Ca4Rh7Sb6 (space group Im-3m) | r²SCAN | ⟨V_Bader⟩(Ca) 12.5 Å3 | ⟨V_Bader⟩(Rh) 20.4 Å3 | ⟨V_Bader⟩(Sb) 23.7 Å3
Sr2BiSe4 (space group Pbam) | r2SCAN+rVV10 | ⟨V_Bader⟩(Sr) 19.7 Å3 | ⟨V_Bader⟩(Bi) 23.1 Å3 | ⟨V_Bader⟩(Se) 36.1 Å3
Zn5CuSc2 (space group Cmcm, #63) | r²SCAN | ⟨V_Bader⟩(Sc) 12.3 Å3 | ⟨V_Bader⟩(Cu) 21.2 Å3 | ⟨V_Bader⟩(Zn) 17.2 Å3
Nb9O21(AsO4) (space group C2) | r²SCAN | ⟨V_Bader⟩(Nb) 9.3 Å3 | ⟨V_Bader⟩(As) 7.3 Å3 | ⟨V_Bader⟩(O) 14.9 Å3
BiY5 (space group Cmmm, #65) | r²SCAN | ⟨V_Bader⟩(Y) 26.7 Å3 | ⟨V_Bader⟩(Bi) 47.0 Å3
Zr2Pd (space group I4/mcm) | r²SCAN | ⟨V_Bader⟩(Zr) 19.1 Å3 | ⟨V_Bader⟩(Pd) 22.4 Å3
PdRh2Y4 (space group I-42d, #122) | r²SCAN | ⟨V_Bader⟩(Y) 16.5 Å3 | ⟨V_Bader⟩(Rh) 32.1 Å3 | ⟨V_Bader⟩(Pd) 31.1 Å3
AuAgSrBa (space group F-43m, #216) | r²SCAN | ⟨V_Bader⟩(Ba) 27.8 Å3 | ⟨V_Bader⟩(Sr) 21.4 Å3 | ⟨V_Bader⟩(Ag) 35.1 Å3 | ⟨V_Bader⟩(Au) 38.5 Å3
La2Pd4In5 (space group Fmmm) | r²SCAN | ⟨V_Bader⟩(La) 24.4 Å3 | ⟨V_Bader⟩(Pd) 23.0 Å3 | ⟨V_Bader⟩(In) 22.1 Å3
ReB2-type RuB2 | r²SCAN | ⟨V_Bader⟩(Ru) 12.8 Å3 | ⟨V_Bader⟩(B) 6.9 Å3
Al2ZrSc (space group Pmmm, #47) | r²SCAN | ⟨V_Bader⟩(Sc) 12.6 Å3 | ⟨V_Bader⟩(Zr) 18.2 Å3 | ⟨V_Bader⟩(Al) 23.2 Å3
PdRh6Mo (space group P4/mmm, #123) | r²SCAN | ⟨V_Bader⟩(Mo) 12.1 Å3 | ⟨V_Bader⟩(Rh) 14.3 Å3 | ⟨V_Bader⟩(Pd) 14.3 Å3